First-principles data

[PBEsol] elpasolite Cs2LiYCl6 [Fm-3m] (remark: doubtful): harmonic mean of the directional hole effective masses = 1.496 m₀
[PBE] Mg2CdZn2O5 [R3m], -1% uniaxial strain along [11-20]: harmonic mean of the directional hole effective masses = 0.946 m₀, strain energy = 0.401 meV atom⁻¹, applied uniaxial stress (σ > 0 for tension) = -1.063 GPa
[PBE] ordered Sn0.25Ge0.125Si0.625 [Pm, no. 6] (remark: doubtful: the gap is so narrow that the bands may be inverted): harmonic mean of the directional hole effective masses = 0.121 m₀
[r2SCAN] Mg6S2Se3Te [P3m1]: harmonic mean of the directional hole effective masses = 0.509 m₀
[PBEsol] B2AsSb [R3m, no. 160]: harmonic mean of the directional hole effective masses = 0.222 m₀
[PBEsol] HfGe3Si2N8 [C2, no. 5] (remark: doubtful): harmonic mean of the directional hole effective masses = 1.562 m₀
[rev-vdW-DF2] SnGe3Se4 [Pm], +1.5% biaxial strain in the (001) plane: harmonic mean of the directional hole effective masses = 0.530 m₀, strain energy = 2.706 meV atom⁻¹, mean in-plane stress (negative in compression) = 1.194 GPa
[PBE] WMoSe4, sheet, on the lattice of WMoS4: harmonic mean of the directional hole effective masses = 0.635 m₀